DFT results

Formula & Space group & Method & Calculated direct gap Eg,dir [eV] \\
\hline
Cd7S3Te4 & R3m & r2SCAN & 0.409 \\
Br2ISn & C2/m & CAM-B3LYP & 5.613 \\